{"compound": "non-crystalline InGaZnO4", "system": "O atom (bonded to 3 In and 1 Ga; 3.61 Å from the defect) at an O vacancy holding one H (charge +1; as H on metal; the missing O was bonded to 1 In and 3 Zn; nearest metals Zn at 1.9 Å, Zn at 2.0 Å, In at 2.0 Å, Zn at 2.8 Å and Zn at 3.3 Å)", "method": "r2SCAN meta-GGA", "remark": "such values missed their lab check; a learned potential made the glass; includes a lasting rearrangement of the glass", "¹⁷O quadrupolar coupling constant C_Q [MHz]": -1.60, "quadrupolar asymmetry parameter ηQ": 0.04}